Computed values

| Formula | Symmetry | Functional | Result |
|---|---|---|---|
| Ni<sub>2</sub>La<sub>3</sub>Si<sub>2</sub> | Immm | DFT-r2SCAN | shear elastic modulus 24.1 GPa; E 64.7 GPa; negative ratio of transverse to axial strain 0.34; crystallographic density D<sub>x</sub> 6.06 g cm⁻³; bulk modulus (K) 69.0 GPa; universal elastic anisotropy index 1.0 |
| GaLi<sub>3</sub>P<sub>2</sub> | Ibam | DFT-r2SCAN | volume 16.5 Å^3/atom |